yttrium palladium germanide YPdGe2 [P21/m, monoclinic] / N12 / average DOS within approximately ±0.4 eV of the Fermi level 0.385 states/eV per atom
Tl-Al-Ga compound Tl16AlGa [C2/m, monoclinic] / LDA / average DOS within approximately ±0.4 eV of the Fermi level 0.438 states/eV per atom
Nb-Au compound Nb3Au2 [I4/mmm, tetragonal] / WC / average DOS within approximately ±0.4 eV of the Fermi level 0.668 states/eV per atom
W3ReSe8 [Pmm2], Nb substituting for W (site 3 of 3), 1 in 6 / mBEEF / average DOS within approximately ±0.4 eV of the Fermi level 0.305 states/eV per atom
MoSi2-type AlAu2, zinc incorporated on the aluminum sublattice (ZnAl), 1 in 16 / AM05 / average DOS within approximately ±0.4 eV of the Fermi level 0.252 states/eV per atom
Al2Cu2AuAgMn2 [P-4m2, tetragonal] / AM05 (remark: doubtful) / average DOS within approximately ±0.4 eV of the Fermi level 0.346 states/eV per atom / spin polarisation near the Fermi level -20.28 %
lithium iridium lead oxide LiIrPb2O6 [R3, rhombohedral], neutral interstitial lithium (Li_i), 30-atom cell / r2SCAN / average DOS within approximately ±0.4 eV of the Fermi level 0.398 states/eV per atom
Ir-Rh compound Ir5Rh3 [P4/mmm, tetragonal] / LDA / average DOS within approximately ±0.4 eV of the Fermi level 1.114 states/eV per atom
calcium copper zinc germanide Ca2Cu4ZnGe3 [P-4m2, tetragonal], neutral vacant germanium site (VGe) (5-fold site), 30-atom cell / PBEsol / average DOS within approximately ±0.4 eV of the Fermi level 0.414 states/eV per atom
Au-Zn compound Au7Zn [Fm-3m, cubic], mercury incorporated on the zinc sublattice (HgZn), 1 in 4 / WC / average DOS within approximately ±0.4 eV of the Fermi level 0.306 states/eV per atom
Ba2ScZrO6 [Fm-3m] / PBEsol / average DOS within approximately ±0.4 eV of the Fermi level 0.729 states/eV per atom
Ca-Cu-Zn compound Ca2Cu3Zn [Fmmm, orthorhombic], zirconium incorporated on the calcium sublattice (ZrCa) (next to 10 Cu and 2 Zn), 1 in 12 / r2SCAN / average DOS within approximately ±0.4 eV of the Fermi level 0.515 states/eV per atom
Ba-Rh-Pt compound Ba8RhPt3 [R-3m, rhombohedral], neutral oxygen in an interstitial position (O_i), 24-atom cell / r2SCAN / average DOS within approximately ±0.4 eV of the Fermi level 0.573 states/eV per atom
Ca-Mg-Ag compound Ca4MgAg3 [P4/mmm, tetragonal], neutral magnesium-on-calcium antisite (MgCa), 32-atom cell / r2SCAN / average DOS within approximately ±0.4 eV of the Fermi level 0.666 states/eV per atom
Co-Pt-Ni-Al compound Co4PtNiAl2 [C2/m, monoclinic], zinc incorporated on the aluminum sublattice (ZnAl), 1 in 8 / PBEsol / average DOS within approximately ±0.4 eV of the Fermi level 1.105 states/eV per atom / spin polarisation near the Fermi level -54.10 % / total spin magnetic moment of the cell 23.12 Bohr magnetons / maximum spin magnetic moment on a single atom 1.416 Bohr magnetons
niobium telluride NbTe5 [Cmcm, orthorhombic], tantalum incorporated on the niobium sublattice (TaNb), 1 in 6 / r2SCAN+D3(BJ) (remark: doubtful: the cells may differ in a second way, such as a distortion that only some of them made, so their differences needn't come from the stated change) / average DOS within approximately ±0.4 eV of the Fermi level 0.395 states/eV per atom